Computed values

r2SCAN+D3(BJ) gives an isolated sheet of HfPtS3Se in Pm, #6 (number of layers: 2) an average electron effective mass of 0.41 m_0.
DFT (r2SCAN) gives Au substituting for Mg in MgZn2WN4 in I-42m (1 in 5) a lattice constant a of 4.724 Å, a lattice parameter c of 8.956 Å, an average distance from the dopant site to its 4 nearest neighbors of 2.231 Å and a volume change per atom of 0.957 %.